DFT results

## YScZnAg [F-43m]
vdW-DF3-opt1 results
lowest zone-centre optic mode frequency (negative when imaginary): 84.19 cm⁻¹

## Ti2CrMn2Fe [C2/m], same cell size and shape as Zr2CrMn2Fe
rVV10 results
remark: doubtful
net magnetization: 0.5 μ_B/atom

## B2NP [Pmn2_1]
r²SCAN results
hole effective mass (harmonic mean over directions): 0.353 m_0

## Al2SSe2 [Cc]
optB88-vdW results
effective mass of electrons: 0.25 m_0

## CdSbBr [P2_1/m], same cell size and shape as CdSbI
rVV10 results
remark: doubtful: differences from other cells or methods may come from unequal k-meshes, smearings or other settings; without LO-TO splitting
highest Γ-point phonon frequency: 170 cm⁻¹

## Cu2ZnZrSe4 [I-42m]
r²SCAN results
remark: doubtful
total (electronic + ionic) dielectric constant: 12

## SrCuSi [I4_1md]
PBEsol results
remark: without LO-TO splitting
highest Γ-point phonon frequency: 280 cm⁻¹

## BiSBr [P6_3mc], same cell size and shape as BiSeBr
r²SCAN+D3(BJ) results
calculated band-gap energy: 2.0 eV
experimental value: unstrained BiSBr (SbSI type, Pnma): band gap = 1.88 eV

## BaSrPd2Zn2 [P-3m1]
MS-B86bl results
remark: doubtful
D(E) averaged from about 0.2 eV below to about 0.2 eV above EF: 0.475 states/eV per atom

## V3Ta2TiC6 [P4mm]
SevenNet-0 (machine-learned potential) results
average volume per atom: 10 A^3/atom

## CdZnOS [P4/nmm]
r²SCAN results
D(E) averaged from about 0.2 eV below to about 0.2 eV above EF: 0.201 states/eV per atom

## ZrTa2Al4 [I4/mmm]
r²SCAN results
remark: doubtful: two programs disagree under PBEsol
phonon-limited resistivity along the c axis at 300 K: 30.50 μΩ-cm

## W2N [P63/mmc]
HSE06 results
calculated band-gap energy: 0.0 eV

## tetragonal YC2 [I4/mmm], +2% biaxial strain in the (001) plane, other dimensions held
r²SCAN results
lowest zone-centre optic mode frequency (negative when imaginary): 295.2 cm⁻¹

## Zn7S3SeTe3 [R3m]
r²SCAN results
ΔEf: -0.7 eV atom⁻¹

## Ni2B [I4/mcm]
HSE03 results
lowest zone-centre optic mode frequency (negative when imaginary): 132.2 cm⁻¹

## ZrNiCu4 [F-43m], same cell size and shape as ZrAuCu4
r²SCAN results
D(E) averaged from about 0.2 eV below to about 0.2 eV above EF: 0.446 states/eV per atom

## CuGe2P3 [Imm2]
HSE06 results
remark: doubtful
calculated band-gap energy: 0.5 eV
experimental value: CuGe2P3 (phase not stated): band gap = 0.9 eV (298 K)

## K3GeSe3 [C2/m], -2.4% equibiaxial strain in (010)
HSE06 results
calculated band-gap energy: 2.9 eV

## Y2BiO2 [I4/mmm], (100) in-plane biaxial strain of +2.4%, no out-of-plane cell relaxation
HSE06 results
calculated band-gap energy: 0.0 eV
experimental value: unstrained Y2BiO2 (I4/mmm): band gap = 0 eV (a metal, no gap)

## MoCr7 [I4/mmm], +2% equibiaxial strain in (001)
HSE06 results
D(E) averaged from about 0.2 eV below to about 0.2 eV above EF: 0.358 states/eV per atom
E(ε) − E(0): 18.42 meV per atom
mean biaxial stress (tension positive): 12.07 GPa

## SrLiBi [P-6m2]
PBEsol results
calculated min. direct gap: 0.415 eV

## Fe3Al2Pb [P-3m1]
LDA (VWN) results
D(E) averaged from about 0.2 eV below to about 0.2 eV above EF: 1.089 states/eV per atom
spin polarisation in the vicinity of the Fermi level: -50.48 %
largest on-site spin moment: 0.499 μ_B

## TiW [Cmmm]
PBEsol results
vt (polycrystal): 2.213 km s⁻¹
Debye temperature (elastic): 297.1 K